Relaxed structures from a DFT study of these cases:
- an O vacancy with added 2 H near the interface of amorphous SiO2 on amorphous InGaZnO4
- an O vacancy near the interface of amorphous SiO2 on amorphous InGaZnO4

They can include metastable forms and reference structures, such as a clean host or a free molecule. Learned potentials proposed many of the starting structures, and made any amorphous part.

A periodic cell (Ga20H2In20O149Si35Zn20, charge +4), relaxed in r2SCAN:
246
Lattice="11 0 0 0 11 0 0 0 26.3236" pbc="T T T"
In 8.288 4.942 0.004
O 7.797 10.01 0.036
Si 9.454 10.007 0.043
O 6.205 4.427 0.138
O 4.351 7.613 0.064
O 4.165 2.675 0.153
O 10.013 0.526 0.294
O 6.794 1.857 0.461
Zn 0.471 6.135 0.531
O 1.562 7.742 0.576
Ga 6.394 0.084 0.667
O 2.698 0.215 0.839
O 9.6 6.094 1.048
Zn 8.841 1.935 1.129
In 5.322 6.089 1.146
O 6.866 7.408 1.059
O 9.993 9.049 1.24
In 0.805 1.092 1.278
H 3.136 0.177 1.791
O 0.89 4.874 1.913
O 8.537 3.735 1.955
In 8.691 7.581 2.131
Ga 0.752 8.708 2.133
O 5.941 10.597 2.319
Ga 10.292 4.131 2.506
O 10.918 2.329 2.603
O 4.16 5.609 2.71
O 0.605 10.56 2.814
Zn 2.448 4.508 2.926
Zn 4.536 9.445 2.878
O 8.461 1.056 3.017
O 5.672 3.071 2.987
O 2.485 8.686 2.974
O 3.487 0.079 3.278
O 10.688 7.684 3.305
Zn 7.534 2.763 3.368
O 2.915 2.798 3.528
Zn 7.414 10.518 3.63
O 7.934 8.653 3.732
Ga 5.388 4.667 3.877
O 6.863 5.772 3.878
Zn 3.384 7.196 3.924
In 4.796 1.51 4.019
Ga 2.012 10.322 4.087
In 10.312 0.998 4.216
O 10.012 4.835 4.175
Zn 0.36 6.144 4.384
O 4.922 8.297 4.387
O 2.223 5.836 4.568
Zn 6.688 7.466 4.931
In 9.655 8.507 5.018
O 6.26 0.233 5.094
O 1.333 0.869 5.199
Ga 2.306 2.439 5.193
O 6.95 3.275 5.369
In 8.282 4.924 5.354
O 4.569 4.827 5.506
O 9.503 10.477 5.515
O 9.541 2.325 5.602
O 1.594 9.365 5.594
O 4.002 2.067 5.947
O 8.454 6.965 5.884
Zn 5.163 9.591 5.897
O 0.021 7.207 6.097
O 1.497 3.727 6.218
In 7.723 1.429 6.295
Ga 2.837 5.112 6.268
Ga 1.57 7.959 6.74
Zn 10.635 3.407 6.777
Ga 5.306 3.638 6.788
O 6.134 8.142 6.932
O 3.843 10.39 6.973
O 2.763 6.689 7.228
In 1.722 10.85 7.209
O 9.325 4.849 7.27
Ga 9.779 6.729 7.454
Zn 9.638 10.374 7.543
O 5.945 1.996 7.568
Ga 4.396 0.974 7.671
O 6.443 4.922 7.688
O 3.664 4.18 7.802
O 7.628 10.803 7.814
O 9.181 8.467 7.984
Ga 7.381 8.928 8.027
O 10.995 0.477 8.16
O 8.545 2.291 8.221
Zn 5.478 6.566 8.15
O 1.534 8.941 8.337
O 2.687 1.372 8.423
Ga 7.825 3.999 8.599
Ga 2.399 3.185 8.668
O 0.205 6.404 8.743
O 0.52 3.421 8.814
Ga 6.916 1.145 9.172
Zn 10.19 1.83 9.261
In 2.267 7.036 9.386
O 4.384 7.526 9.398
O 5.084 0.423 9.466
Ga 10.681 4.91 9.628
O 8.832 4.958 9.847
O 6.912 8.776 9.795
O 6.779 2.981 9.896
In 4.884 9.415 10.072
Zn 0.929 9.561 10.118
O 3.304 3.078 10.382
Zn 5.156 3.753 10.596
O 7.667 0.446 10.731
O 6.094 5.598 10.729
O 3.134 5.701 10.731
O 2.927 10.028 10.832
O 10.344 10.368 10.751
In 3.097 1.062 10.894
In 8.455 9.456 11.067
O 9.769 2.304 11.163
O 1.379 7.967 11.164
O 0.343 4.934 11.344
Ga 7.87 5.708 11.286
Ga 4.652 6.51 11.422
Zn 2.188 4.23 11.563
O 8.868 7.196 11.714
In 7.731 2.289 11.755
Ga 10.64 0.813 11.935
O 1.284 1.601 11.855
O 4.814 8.325 12.017
O 5.662 2.504 12.254
Zn 10.137 3.902 12.537
In 0.278 6.801 12.489
O 7.928 4.329 12.555
In 2.73 8.87 12.786
O 3.551 1.116 12.991
O 7.65 9.375 13
O 4.598 5.488 13.113
O 5.888 0.042 13.417
Si 5.071 1.446 13.441
O 2.283 6.799 13.44
O 9.897 10.937 13.398
O 2.379 4.112 13.485
Ga 5.817 9.039 13.514
Zn 8.569 7.732 13.645
O 10.449 8.318 13.693
O 1.368 10.151 13.68
O 10.343 5.466 13.785
In 1.852 2.043 13.942
O 10.727 2.58 13.87
In 6.154 4.042 13.943
Si 3.15 5.498 13.941
Zn 7.826 0.038 14.04
O 8.155 1.952 13.966
Si 10.865 9.817 14.139
O 6.628 7.526 14.345
O 4.152 9.097 14.452
O 5.21 2.372 14.725
Si 9.443 2.451 14.871
Si 9.782 5.345 15.295
O 9.045 3.913 15.439
O 3.439 5.554 15.517
O 8.679 6.557 15.459
O 6.435 5.13 15.567
Si 7.015 6.591 15.628
O 10.458 9.963 15.711
O 2 1.919 15.923
Si 4.126 9.599 16.019
O 9.823 1.502 16.114
O 5.483 10.478 16.169
O 2.815 10.453 16.33
O 7.964 10.774 16.26
O 10.956 5.441 16.368
Si 9.579 10.982 16.599
Si 2.474 0.883 17.04
O 4.518 3.647 16.986
Si 3.63 4.972 17.018
O 6.636 7.293 17.013
O 4.25 8.391 17.06
Si 6.589 0.101 17.152
O 6.343 1.675 17.394
O 2.154 4.627 17.608
Si 0.678 5.266 17.79
O 3.788 1.329 17.894
Si 4.976 2.421 17.9
Si 5.252 7.402 17.852
O 4.42 6.028 17.968
O 1.324 0.631 18.146
O 9.854 10.761 18.156
O 0.843 6.784 18.351
O 6.692 10.376 18.588
O 10.768 4.369 18.807
Si 0.036 0.423 19.064
O 5.799 7.993 19.267
O 5.256 2.997 19.391
O 10.445 1.833 19.574
O 2.892 8.104 19.556
Si 1.616 7.119 19.713
Si 6.065 9.515 19.794
Si 10.667 3.339 20.051
O 2.19 5.707 20.255
O 4.586 10.017 20.26
O 0.362 10.477 20.321
Si 5.04 3.728 20.789
O 5.344 5.325 20.77
O 0.613 7.856 20.754
Si 3.625 8.841 20.811
O 1.012 3.429 20.937
O 9.491 3.686 21.137
O 6.966 9.596 21.132
O 3.512 3.61 21.319
Si 2.161 4.475 21.268
Si 0.867 9.352 21.347
O 4.481 7.743 21.671
O 2.448 9.494 21.71
O 5.985 3.026 21.888
Si 5.338 6.408 21.969
O 6.893 6.606 22.37
Si 9.296 3.551 22.723
O 1.946 5.214 22.727
O 0.076 9.473 22.736
Si 6.989 10.092 22.681
O 6.35 0.579 22.873
Si 6.596 2.154 23.07
O 8.566 10.22 23.054
O 8.183 2.473 23.164
O 9.211 7.621 23.157
O 8.868 5.004 23.336
O 4.59 5.75 23.293
Si 8.121 6.452 23.389
Si 9.691 9.146 23.442
O 10.679 3.117 23.542
O 6.272 9.052 23.686
Si 3.113 5.423 23.82
H 0.569 5.474 24.278
O 5.893 2.656 24.47
O 3.149 3.967 24.566
O 3.093 1.07 24.766
O 2.579 6.632 24.783
O 7.59 6.507 24.947
O 9.981 9.307 25.032
Si 10.988 3.446 25.084
O 0.384 5.066 25.141
O 2.772 9.377 25.229
Si 2.958 2.593 25.35
In 6.461 8.328 25.526
Si 3.457 10.769 25.688
O 1.304 2.62 25.806
Si 2.82 7.854 25.828
O 5.015 10.499 25.941
O 9.682 3.317 26.006
Si 5.751 2.898 26.053

A periodic cell (Ga20H2In20O149Si35Zn20, charge +4), relaxed in r2SCAN:
246
Lattice="11 0 0 0 11 0 0 0 26.3236" pbc="T T T"
O 4.144 2.674 0.121
O 4.37 7.569 0.06
O 7.735 10.027 0.132
Si 9.389 10.006 0.059
O 6.223 4.418 0.152
O 9.957 0.526 0.273
O 6.756 1.854 0.466
Zn 0.471 6.151 0.46
O 1.591 7.743 0.567
Ga 6.292 0.1 0.716
O 2.526 10.995 0.706
Zn 8.792 1.929 1.036
O 9.6 6.085 0.985
O 6.88 7.449 1.067
In 0.817 0.94 1.19
In 5.379 6.095 1.16
O 10.014 9.072 1.236
O 0.904 4.876 1.836
O 8.585 3.696 1.926
In 8.73 7.572 2.093
Ga 0.802 8.724 2.119
Ga 10.339 4.086 2.45
O 5.866 10.755 2.429
O 0.101 2.299 2.577
O 4.216 5.615 2.731
Zn 4.392 9.566 2.832
Zn 2.468 4.749 2.884
O 0.593 10.547 2.89
O 8.487 1.073 3.005
O 5.603 3.037 3.028
O 2.515 8.721 2.996
H 1.639 2.619 3.103
Zn 7.534 2.786 3.315
O 10.731 7.675 3.278
O 2.521 2.892 3.48
Zn 7.477 10.495 3.603
O 7.994 8.65 3.698
O 6.913 5.743 3.84
O 3.603 0.004 3.881
Ga 5.433 4.659 3.902
Zn 3.458 7.254 3.976
In 5.056 1.368 4.106
O 10.074 4.79 4.13
In 10.327 1.001 4.204
Ga 1.979 10.325 4.17
O 5.003 8.324 4.328
Zn 0.373 6.141 4.372
O 2.256 5.903 4.576
Zn 6.732 7.47 4.886
In 9.703 8.515 4.998
O 6.436 0.16 5.181
O 1.309 0.909 5.278
Ga 2.37 2.402 5.279
O 6.989 3.256 5.337
In 8.34 4.9 5.314
O 4.598 4.865 5.513
O 9.535 10.48 5.535
O 9.596 2.338 5.609
O 1.498 9.364 5.653
O 8.477 6.953 5.833
O 4.098 2.16 5.868
Zn 5.138 9.568 5.865
O 0.025 7.168 6.091
O 1.558 3.746 6.236
In 7.806 1.423 6.324
Ga 2.871 5.139 6.278
Zn 10.687 3.42 6.782
Ga 5.319 3.635 6.789
Ga 1.544 7.941 6.775
O 6.144 8.134 6.937
O 3.873 10.39 7.003
O 2.785 6.709 7.236
In 1.743 10.84 7.246
O 9.34 4.841 7.254
Ga 9.771 6.715 7.44
O 5.969 1.984 7.564
Zn 9.673 10.349 7.561
Ga 4.445 0.947 7.727
O 6.461 4.911 7.687
O 3.701 4.201 7.816
O 7.676 10.803 7.866
O 9.18 8.444 7.972
Ga 7.383 8.932 8.03
Zn 5.493 6.571 8.138
O 8.577 2.294 8.235
O 0.026 0.425 8.251
O 2.722 1.407 8.362
O 1.552 8.925 8.37
Ga 7.836 3.996 8.601
Ga 2.425 3.205 8.669
O 0.217 6.402 8.731
O 0.539 3.422 8.815
Ga 6.951 1.136 9.192
Zn 10.216 1.828 9.281
In 2.278 7.039 9.403
O 4.401 7.513 9.419
O 5.109 0.422 9.496
Ga 10.693 4.915 9.627
O 8.843 4.964 9.843
O 6.919 8.775 9.802
O 6.795 2.973 9.901
In 4.892 9.409 10.088
Zn 0.919 9.569 10.127
O 3.309 3.067 10.388
Zn 5.167 3.745 10.599
O 6.098 5.587 10.735
O 3.136 5.69 10.734
O 7.676 0.445 10.764
O 2.932 10.038 10.838
O 10.342 10.35 10.801
In 3.098 1.066 10.942
In 8.45 9.45 11.087
O 9.774 2.302 11.178
O 1.381 7.972 11.174
O 0.348 4.936 11.344
Ga 7.876 5.704 11.288
Ga 4.656 6.509 11.417
Zn 2.19 4.226 11.573
O 8.868 7.194 11.723
In 7.732 2.29 11.775
O 1.281 1.603 11.881
Ga 10.637 0.809 11.962
O 4.809 8.323 12.027
O 5.654 2.499 12.256
Zn 10.149 3.895 12.539
In 0.267 6.806 12.493
O 7.923 4.329 12.56
In 2.721 8.867 12.796
O 3.547 1.12 13.028
O 7.642 9.37 13.018
O 4.592 5.49 13.115
O 5.886 0.044 13.426
O 2.274 6.796 13.443
O 9.891 10.941 13.43
Si 5.074 1.45 13.457
O 2.377 4.11 13.495
Ga 5.808 9.04 13.529
Zn 8.561 7.729 13.657
O 10.442 8.317 13.71
O 1.36 10.148 13.694
O 10.325 5.466 13.775
O 10.725 2.582 13.886
In 6.149 4.055 13.945
Si 3.145 5.501 13.946
In 1.845 2.048 13.974
O 8.152 1.955 13.976
Zn 7.823 0.037 14.057
Si 10.858 9.815 14.161
O 6.61 7.523 14.356
O 4.136 9.106 14.458
O 5.221 2.381 14.735
Si 9.437 2.454 14.885
Si 9.775 5.35 15.291
O 9.043 3.917 15.45
O 3.432 5.562 15.52
O 8.668 6.559 15.457
O 6.428 5.129 15.58
Si 7.004 6.592 15.638
O 10.453 9.961 15.734
O 1.974 1.915 15.954
Si 4.11 9.604 16.027
O 9.813 1.503 16.128
O 5.468 10.485 16.166
O 10.961 5.464 16.346
O 7.954 10.775 16.265
O 2.798 10.451 16.352
Si 9.569 10.983 16.615
O 4.487 3.644 16.985
Si 3.615 4.979 17.023
O 6.632 7.294 17.024
Si 2.455 0.879 17.071
O 4.243 8.389 17.057
Si 6.574 0.107 17.151
O 6.328 1.682 17.386
O 2.136 4.653 17.614
Si 0.661 5.299 17.78
O 3.778 1.327 17.909
Si 4.962 2.425 17.9
Si 5.244 7.404 17.858
O 4.414 6.028 17.971
O 1.311 0.629 18.185
O 9.838 10.768 18.173
O 0.815 6.82 18.334
O 6.671 10.382 18.584
O 10.734 4.406 18.784
Si 0.006 0.451 19.089
O 5.779 8 19.271
O 5.256 3.006 19.383
O 2.861 8.132 19.549
O 10.402 1.873 19.552
Si 1.576 7.16 19.704
Si 6.039 9.524 19.792
Si 10.627 3.38 20.03
O 2.135 5.746 20.252
O 4.561 10.031 20.252
O 0.306 10.537 20.377
O 5.313 5.345 20.742
O 0.569 7.907 20.733
Si 5.01 3.747 20.771
Si 3.593 8.863 20.807
O 0.973 3.457 20.913
O 9.454 3.752 21.112
O 6.943 9.607 21.123
Si 2.124 4.5 21.247
O 3.473 3.633 21.268
Si 0.833 9.386 21.367
O 4.445 7.759 21.665
O 2.418 9.523 21.703
O 5.934 3.05 21.89
Si 5.306 6.422 21.946
O 6.861 6.621 22.338
Si 9.262 3.579 22.696
O 1.927 5.22 22.718
Si 6.977 10.114 22.667
O 0.064 9.463 22.775
O 6.326 0.595 22.856
Si 6.573 2.169 23.05
O 8.561 10.25 23.008
O 8.163 2.479 23.109
O 9.173 7.628 23.127
O 4.574 5.746 23.266
O 8.808 5.011 23.357
Si 8.07 6.477 23.378
Si 9.649 9.152 23.433
O 10.651 3.131 23.488
O 6.29 9.068 23.683
Si 3.114 5.368 23.804
H 0.593 5.447 24.23
O 5.916 2.678 24.466
O 3.169 3.88 24.465
O 3.158 1.018 24.711
O 2.591 6.522 24.835
O 7.532 6.539 24.932
Si 10.991 3.428 25.031
O 9.859 9.289 25.037
O 0.363 5.056 25.092
O 2.849 9.262 25.072
Si 2.96 2.526 25.287
In 6.383 8.382 25.545
O 1.299 2.587 25.714
Si 3.374 10.691 25.675
Si 2.845 7.809 25.796
Si 5.73 2.904 26.044
O 9.679 3.308 25.956
O 4.96 10.417 26.003
In 8.302 4.952 26.223

A periodic cell (Ga20H2In20O149Si35Zn20, charge +4), relaxed in r2SCAN:
246
Lattice="11 0 0 0 11 0 0 0 26.3236" pbc="T T T"
O 4.356 7.578 0.04
Si 9.358 9.99 0.044
O 4.147 2.74 0.122
O 6.292 4.439 0.072
O 7.709 10.047 0.127
O 9.923 0.507 0.285
Zn 0.534 6.114 0.378
O 6.732 1.87 0.462
O 1.587 7.766 0.584
O 2.544 0.013 0.723
Ga 6.291 0.126 0.745
Zn 8.761 1.975 0.966
In 0.793 0.92 1.097
O 9.54 5.947 1.094
In 5.41 6.081 1.067
O 6.841 7.518 1.076
O 9.982 9.038 1.211
O 0.853 4.979 1.945
O 8.531 3.618 1.989
In 8.695 7.565 2.065
Ga 0.806 8.722 2.109
Ga 10.114 4.454 2.351
O 0.129 2.329 2.538
O 5.921 10.756 2.469
O 4.266 5.615 2.678
H 0.989 2.699 2.844
Zn 2.476 4.868 2.847
Zn 4.388 9.638 2.818
H 3.179 2.421 2.874
O 0.589 10.553 2.858
O 8.536 1.022 3.042
O 2.554 8.768 2.982
O 5.595 2.969 3.087
O 10.749 7.68 3.269
Zn 7.562 2.731 3.379
O 2.588 2.971 3.409
O 3.532 0.235 3.647
Zn 7.538 10.45 3.606
O 8.003 8.603 3.713
Ga 5.429 4.638 3.866
O 6.909 5.722 3.903
Zn 3.498 7.308 3.974
O 10.009 4.883 4.134
Ga 2.02 10.36 4.115
In 10.345 0.96 4.214
In 5.184 1.278 4.224
O 5.022 8.386 4.34
Zn 0.406 6.138 4.371
O 2.304 5.957 4.563
Zn 6.739 7.456 4.899
In 9.717 8.483 4.987
O 6.526 0.064 5.247
O 1.34 0.917 5.24
Ga 2.429 2.387 5.217
O 7.024 3.187 5.383
In 8.316 4.898 5.371
O 4.62 4.827 5.497
O 9.65 2.312 5.619
O 1.62 9.376 5.617
O 9.597 10.438 5.575
O 4.124 2.129 5.874
O 8.493 6.959 5.886
Zn 5.201 9.507 5.951
O 1.579 3.764 6.079
O 0.064 7.188 6.093
Ga 2.904 5.13 6.256
In 7.883 1.38 6.369
Zn 10.746 3.429 6.748
Ga 1.603 7.951 6.742
Ga 5.351 3.598 6.773
O 6.177 8.09 6.985
O 3.903 10.409 6.966
O 2.812 6.692 7.228
In 1.771 10.842 7.222
O 9.389 4.824 7.262
Ga 9.812 6.709 7.444
O 5.993 1.951 7.58
Zn 9.724 10.286 7.606
O 6.491 4.879 7.678
Ga 4.472 0.925 7.77
O 3.707 4.168 7.791
O 7.719 10.768 7.907
O 9.216 8.412 8.045
Ga 7.421 8.895 8.073
O 0.062 0.415 8.242
Zn 5.523 6.525 8.188
O 8.603 2.271 8.255
O 1.58 8.924 8.345
O 2.746 1.385 8.381
Ga 7.854 3.966 8.617
Ga 2.47 3.186 8.703
O 0.25 6.38 8.73
O 0.583 3.414 8.778
Ga 6.977 1.106 9.215
Zn 10.256 1.818 9.272
In 2.289 7.024 9.392
O 4.412 7.497 9.428
O 5.134 0.388 9.518
Ga 10.713 4.892 9.612
O 8.861 4.949 9.844
O 6.938 8.747 9.84
O 6.814 2.949 9.912
In 4.915 9.381 10.126
Zn 0.941 9.556 10.111
O 3.338 3.044 10.409
Zn 5.195 3.722 10.63
O 6.11 5.578 10.722
O 3.147 5.664 10.717
O 7.693 0.423 10.792
O 2.945 10.017 10.847
O 10.361 10.337 10.785
In 3.108 1.042 10.962
In 8.474 9.433 11.116
O 9.793 2.29 11.167
O 1.385 7.956 11.162
O 0.361 4.915 11.332
Ga 7.889 5.689 11.289
Ga 4.658 6.485 11.421
Zn 2.203 4.215 11.579
O 8.886 7.174 11.733
In 7.753 2.272 11.789
O 1.291 1.592 11.881
Ga 10.649 0.792 11.954
O 4.808 8.295 12.045
O 5.665 2.475 12.262
Zn 10.172 3.878 12.533
In 0.259 6.795 12.476
O 7.921 4.315 12.56
In 2.715 8.848 12.805
O 3.552 1.105 13.042
O 7.644 9.342 13.038
O 4.593 5.459 13.109
O 5.888 0.019 13.422
O 2.275 6.774 13.424
O 9.888 10.921 13.411
Si 5.082 1.428 13.464
O 2.377 4.09 13.498
Ga 5.8 9.021 13.55
Zn 8.562 7.707 13.673
O 10.448 8.304 13.707
O 1.357 10.142 13.697
O 10.327 5.452 13.766
O 10.727 2.563 13.882
Si 3.145 5.484 13.944
O 8.155 1.934 13.972
In 1.848 2.03 13.984
In 6.159 4.033 13.958
Zn 7.821 0.015 14.068
Si 10.854 9.804 14.159
O 6.587 7.498 14.362
O 4.116 9.107 14.465
O 5.238 2.356 14.741
Si 9.438 2.441 14.879
Si 9.77 5.338 15.281
O 9.034 3.906 15.432
O 8.657 6.545 15.441
O 3.43 5.562 15.515
O 6.425 5.107 15.591
Si 6.992 6.574 15.644
O 10.435 9.954 15.728
O 1.977 1.906 15.961
Si 4.092 9.6 16.039
O 9.811 1.495 16.122
O 5.451 10.482 16.161
O 10.944 5.454 16.341
O 7.942 10.773 16.258
O 2.782 10.444 16.39
Si 9.558 10.978 16.615
O 4.46 3.63 16.968
Si 3.596 4.971 17.02
O 6.626 7.274 17.031
Si 6.559 0.103 17.146
Si 2.442 0.883 17.096
O 4.24 8.375 17.052
O 6.316 1.677 17.378
O 2.112 4.651 17.598
Si 0.642 5.305 17.783
O 3.77 1.328 17.929
Si 4.955 2.428 17.898
Si 5.234 7.389 17.861
O 4.403 6.013 17.967
O 1.282 0.673 18.203
O 9.824 10.777 18.173
O 0.798 6.835 18.309
O 6.659 10.369 18.572
O 10.704 4.424 18.788
Si 10.97 0.485 19.102
O 5.768 7.989 19.271
O 5.28 3.037 19.36
O 2.851 8.127 19.541
O 10.331 1.898 19.56
Si 1.558 7.163 19.686
Si 6.027 9.515 19.784
Si 10.597 3.403 20.044
O 2.1 5.728 20.195
O 4.551 10.028 20.239
O 0.271 10.564 20.383
O 5.26 5.365 20.747
O 0.555 7.927 20.706
Si 4.992 3.761 20.753
Si 3.572 8.87 20.799
O 0.969 3.432 20.88
O 6.938 9.603 21.108
O 3.452 3.606 21.206
O 9.462 3.823 21.156
Si 2.111 4.491 21.211
Si 0.812 9.401 21.353
O 4.41 7.774 21.676
O 2.397 9.55 21.678
O 5.926 3.079 21.873
Si 5.237 6.419 21.972
O 6.8 6.615 22.353
O 1.911 5.229 22.647
Si 6.967 10.134 22.643
Si 9.271 3.602 22.738
O 6.316 0.616 22.806
O 0.053 9.472 22.767
Si 6.568 2.186 23.02
O 9.14 7.651 23.043
O 8.55 10.272 22.989
O 8.155 2.494 23.095
O 4.497 5.753 23.284
Si 8.034 6.527 23.355
Si 9.629 9.16 23.402
O 10.637 3.154 23.53
O 8.715 5.011 23.453
O 6.27 9.104 23.666
Si 3.004 5.389 23.798
O 5.898 2.667 24.442
O 3.091 3.903 24.471
O 3.172 1.047 24.738
O 2.543 6.56 24.832
O 7.547 6.662 24.928
O 9.813 9.276 25.016
Si 10.988 3.526 25.073
O 2.843 9.292 25.077
O 0.286 5.071 25.196
Si 2.93 2.558 25.306
In 6.329 8.455 25.544
Si 3.378 10.712 25.684
O 1.281 2.568 25.769
Si 2.825 7.829 25.785
O 9.607 3.243 25.932
In 8.395 4.986 25.945
Si 5.736 2.931 26.011
O 4.96 10.421 26.039

A periodic cell (Ga20H2In20O149Si35Zn20, charge +4), relaxed in r2SCAN:
246
Lattice="11 0 0 0 11 0 0 0 26.3236" pbc="T T T"
O 4.3 7.566 0.038
O 4.181 2.67 0.125
O 6.25 4.415 0.142
O 7.746 10.029 0.102
Si 9.395 9.963 0.055
O 9.986 0.47 0.262
O 6.782 1.854 0.46
O 1.507 7.833 0.486
O 2.597 0.006 0.72
Ga 6.319 0.103 0.713
H 1.03 4.729 0.866
O 9.537 6.128 0.923
Zn 8.818 1.912 0.993
In 0.847 0.922 1.137
In 5.356 6.092 1.076
O 6.771 7.546 1.112
O 9.976 9.022 1.249
O 0.934 4.868 1.841
O 8.589 3.695 1.923
In 8.64 7.548 2.107
Ga 0.78 8.705 2.124
O 5.872 10.767 2.422
O 0.123 2.291 2.545
Ga 10.322 4.041 2.458
O 4.256 5.613 2.704
Zn 4.411 9.546 2.808
Zn 2.545 4.72 2.928
O 0.604 10.54 2.865
O 8.507 1.061 2.978
O 5.617 3.039 3.02
O 2.512 8.698 2.971
H 1.64 2.596 3.081
Zn 7.539 2.76 3.291
O 10.716 7.662 3.287
O 2.528 2.862 3.457
Zn 7.484 10.497 3.598
O 7.984 8.652 3.722
O 6.965 5.754 3.838
Ga 5.482 4.673 3.882
O 3.636 10.954 3.913
Zn 3.476 7.25 3.954
In 5.058 1.363 4.082
O 10.125 4.795 4.105
Ga 1.99 10.308 4.146
In 10.341 0.991 4.182
O 5.013 8.315 4.321
Zn 0.389 6.169 4.396
O 2.271 5.889 4.546
Zn 6.738 7.462 4.917
In 9.704 8.516 5
O 6.448 0.17 5.17
O 1.319 0.902 5.252
Ga 2.381 2.393 5.271
O 7.001 3.263 5.33
In 8.381 4.884 5.302
O 4.617 4.868 5.487
O 9.545 10.486 5.526
O 9.606 2.352 5.575
O 1.516 9.362 5.643
O 4.112 2.162 5.845
O 8.502 6.937 5.836
Zn 5.133 9.576 5.84
O 0.042 7.176 6.098
O 1.566 3.749 6.206
In 7.82 1.424 6.312
Ga 2.89 5.132 6.267
Zn 10.703 3.399 6.786
Ga 5.341 3.634 6.764
Ga 1.562 7.949 6.776
O 6.156 8.133 6.925
O 3.886 10.386 7.005
O 9.365 4.833 7.245
O 2.795 6.704 7.222
In 1.756 10.842 7.233
Ga 9.783 6.713 7.439
O 5.979 1.983 7.554
Zn 9.684 10.349 7.558
Ga 4.459 0.944 7.726
O 6.471 4.91 7.681
O 3.714 4.195 7.796
O 7.685 10.805 7.858
O 9.188 8.447 7.961
Ga 7.39 8.934 8.023
Zn 5.505 6.568 8.139
O 0.035 0.445 8.216
O 8.595 2.297 8.216
O 2.735 1.411 8.344
O 1.566 8.93 8.369
Ga 7.848 3.994 8.591
Ga 2.445 3.205 8.667
O 0.228 6.403 8.733
O 0.557 3.424 8.806
Ga 6.96 1.132 9.185
Zn 10.226 1.824 9.279
In 2.288 7.036 9.402
O 4.407 7.513 9.412
O 5.12 0.42 9.494
Ga 10.705 4.912 9.624
O 8.852 4.968 9.831
O 6.929 8.774 9.797
O 6.811 2.968 9.893
In 4.901 9.405 10.091
Zn 0.938 9.566 10.135
O 3.323 3.063 10.383
Zn 5.184 3.74 10.598
O 6.106 5.585 10.733
O 3.146 5.684 10.729
O 7.689 0.441 10.755
O 2.942 10.039 10.841
O 10.354 10.357 10.782
In 3.11 1.066 10.952
In 8.461 9.449 11.088
O 9.786 2.301 11.171
O 1.391 7.967 11.176
O 0.355 4.933 11.344
Ga 7.886 5.702 11.281
Ga 4.663 6.502 11.424
Zn 2.199 4.221 11.573
O 8.876 7.191 11.723
In 7.744 2.283 11.771
O 1.291 1.605 11.883
Ga 10.648 0.809 11.958
O 4.813 8.318 12.032
O 5.663 2.49 12.249
Zn 10.156 3.896 12.542
In 0.275 6.802 12.497
O 7.936 4.324 12.551
In 2.727 8.862 12.805
O 3.554 1.122 13.035
O 7.645 9.365 13.015
O 4.6 5.481 13.114
O 5.89 0.038 13.426
O 2.283 6.788 13.442
O 9.895 10.935 13.416
Si 5.084 1.448 13.457
O 2.385 4.102 13.493
Ga 5.806 9.041 13.54
Zn 8.563 7.727 13.66
O 10.447 8.316 13.707
O 1.364 10.148 13.696
O 10.34 5.463 13.785
O 10.728 2.576 13.884
In 6.168 4.051 13.946
Si 3.154 5.492 13.949
O 8.156 1.945 13.965
In 1.851 2.044 13.986
Zn 7.827 0.028 14.061
Si 10.861 9.814 14.159
O 6.61 7.53 14.366
O 4.128 9.111 14.468
O 5.238 2.381 14.732
Si 9.437 2.449 14.879
Si 9.774 5.344 15.296
O 9.032 3.914 15.432
O 3.44 5.553 15.521
O 8.669 6.557 15.452
O 6.429 5.13 15.577
Si 7.004 6.593 15.644
O 10.45 9.964 15.729
O 1.976 1.903 15.964
Si 4.103 9.602 16.044
O 9.808 1.502 16.123
O 5.462 10.482 16.168
O 7.952 10.768 16.263
O 10.943 5.44 16.369
O 2.792 10.445 16.395
Si 9.567 10.982 16.616
O 4.494 3.635 16.985
Si 3.615 4.966 17.026
O 6.633 7.284 17.035
Si 2.448 0.883 17.101
O 4.248 8.381 17.064
Si 6.572 0.097 17.154
O 6.329 1.671 17.384
O 2.133 4.626 17.6
Si 0.66 5.27 17.798
O 3.776 1.333 17.931
Si 4.971 2.422 17.909
Si 5.244 7.393 17.869
O 4.412 6.018 17.973
O 1.294 0.667 18.216
O 9.835 10.772 18.172
O 0.829 6.79 18.346
O 6.668 10.368 18.584
O 10.738 4.376 18.805
Si 10.984 0.454 19.114
O 5.786 7.988 19.281
O 5.298 3.013 19.38
O 10.343 1.855 19.607
O 2.88 8.094 19.565
Si 1.601 7.111 19.717
Si 6.048 9.512 19.802
Si 10.641 3.362 20.067
O 2.161 5.682 20.228
O 4.57 10.012 20.269
O 0.284 10.5 20.375
O 0.592 7.865 20.741
Si 5.044 3.734 20.78
O 5.292 5.341 20.765
Si 3.596 8.846 20.821
O 1.037 3.363 20.865
O 6.97 9.611 21.122
O 9.54 3.817 21.2
Si 2.158 4.432 21.231
O 3.513 3.568 21.269
Si 0.83 9.352 21.362
O 4.44 7.752 21.694
O 2.412 9.52 21.694
O 6.017 3.064 21.878
Si 5.259 6.393 21.992
O 6.819 6.577 22.393
O 1.909 5.15 22.672
Si 6.992 10.113 22.668
Si 9.332 3.61 22.782
O 0.061 9.416 22.774
O 6.377 0.609 22.851
Si 6.646 2.18 23.043
O 8.24 2.471 23.125
O 9.149 7.592 23.129
O 8.57 10.22 23.054
O 4.501 5.725 23.292
Si 8.026 6.473 23.429
Si 9.652 9.104 23.44
O 8.756 4.992 23.502
O 10.724 3.24 23.58
O 6.271 9.075 23.664
Si 3.007 5.374 23.808
O 5.967 2.691 24.454
O 3.123 3.914 24.54
O 3.209 1.035 24.707
O 2.511 6.617 24.742
O 7.499 6.588 24.985
O 2.859 9.309 25.036
Si 0.054 3.506 25.142
O 9.884 9.187 25.058
Si 2.969 2.528 25.313
O 0.568 4.965 25.507
In 6.33 8.427 25.543
Si 2.801 7.848 25.737
Si 3.411 10.708 25.667
O 1.325 2.5 25.789
O 9.655 3.231 25.949
Si 5.757 2.901 26.028
O 4.997 10.402 25.993
In 8.324 4.896 26.138
Zn 0.12 6.609 26.288
